DFT results

tantalum carbide [#194] by r2SCAN → volumetric mass density 14.44 g/cc, E_hull (compound itself excluded from the hull) 18 meV/atom, cohesive energy of the solid 8.45 eV per atom, density of states at the Fermi level 0.33 per eV per atom; vs experiment: TaC (B1, Fm-3m): cohesive energy = 1635 kJ/mol; TaC (Fm-3m): density = 14.4 g/cm³ (X-ray)
barium scandium nitride BaScN3 [#67] by r2SCAN+rVV10 → volumetric mass density 4.79 g/cc, E_hull (compound itself excluded from the hull) 295 meV/atom, cohesive energy of the solid 5.23 eV per atom
Ag16Cu7Rh(PO4)8 [P1] by r2SCAN → volumetric mass density 6.14 g/cc, E_hull (compound itself excluded from the hull) 97 meV/atom, cohesive energy of the solid 4.29 eV per atom
iridium zinc boride Ir14Zn14B [#143] by revTPSS → volumetric mass density 15.37 g/cc, density of states at the Fermi level 0.40 per eV per atom
Sc8CsGe2S8 [#10] by r2SCAN → volumetric mass density 3.43 g/cc, E_hull (compound itself excluded from the hull) 43 meV/atom, cohesive energy of the solid 5.24 eV per atom, density of states at the Fermi level 0.17 per eV per atom
WIr4Tl [I4/mmm] by r2SCAN → volumetric mass density 18.27 g/cc, cohesive energy of the solid 6.49 eV per atom, density of states at the Fermi level 0.497 per eV per atom
Ba2HfNbC2ON [Pmma] by r2SCAN → volumetric mass density 7.03 g/cc, E_hull (compound itself excluded from the hull) 96 meV/atom, cohesive energy of the solid 6.27 eV per atom, density of states at the Fermi level 0.07 per eV per atom
Na2WO4 [Fd-3m] by r2SCAN+U → volumetric mass density 5.19 g/cc, E_hull (compound itself excluded from the hull) -71 meV/atom